Computed values

BaSeS (space group Cc, monoclinic) by LDA → atomic volume 29.3 Å^3/atom
Pd4AuZn5 (space group P4/mmm) by PET-OMat-S (machine-learned potential) → atomic volume 14.8 Å^3/atom